crystal	symmetry	case	method	result
Cu8In3Sn	No. 156	neutral In vacancy (V(In)) (next to 12 Cu and 4 In), 36 atoms per supercell	DFT-PBEsol	density of states within about 0.4 eV of the Fermi level 0.287 states/eV per atom
Zr2MoSi6	No. 21	-	DFT-PBEsol	density of states within about 0.4 eV of the Fermi level 0.288 states/eV per atom
LaY3Te4	No. 65	neutral antisite La on the Y sublattice (La(Y)) (site 1 of 2), 32 atoms per supercell	DFT-r2SCAN	density of states within about 0.4 eV of the Fermi level 0.612 states/eV per atom
U2Ir2Sn	No. 127	In-for-Sn substitution (In(Sn)), x_In = 16.7%	DFT-r2SCAN	density of states within about 0.4 eV of the Fermi level 1.268 states/eV per atom; spin polarisation near the Fermi level 49.45 %; net spin moment of the cell 20.51 μB; largest spin moment on one atom 1.783 μB